Calculations on Cm2SiCl2 (P-3m1) with HSE yield a computed electronic band gap of 0.37 eV. Calculations on TaVSe3 (C2/m) with HSE yield a computed electronic band gap of 0.20 eV. With HSE, we obtain for Rb2PtHgH6 (P-3m1) a computed electronic band gap of 2.88 eV. Calculations on Sc8Te4Se3S (R-3m) with HSE yield a computed electronic band gap of 0.00 eV.